First-principles data

[DFT-r2SCAN] Mo2S3Te (space group P-3m1), P3m1 order with 5% unlike pairs (remark: doubtful: it includes the strain energy of another functional's geometry): energy difference ΔE with respect to the P3m1 arrangement having 14% dissimilar-atom pairs = 4.282 meV atom⁻¹